Calculated properties

| Formula | Symmetry | Method | Bulk modulus [GPa] |
|---|---|---|---|
| tetragonal Pd5PbP | P4/mmm | PBEsol | 169 |
| hexagonal MnNiSn | P63/mmc | r2SCAN | 108 |